[r2SCAN] amorphous InGaZnO4 (cooled at 3 K/ps), O atom (neighbours In at 2.16 Å (which has 6 O), In at 2.18 Å (6 O), In at 2.19 Å (6 O); 3.76 Å from the defect) at an O vacancy (charge 0; the missing O was bonded to 2 Ga and 1 Zn; nearest metals Zn at 1.4 Å, Ga at 1.6 Å, Ga at 2.6 Å, Ga at 3.2 Å and Zn at 3.5 Å) (remark: such values missed their lab check; a learned potential made the glass; the sign means little, as η is near 1): ¹⁷O C_Q = 3.50 MHz, η_Q = 0.92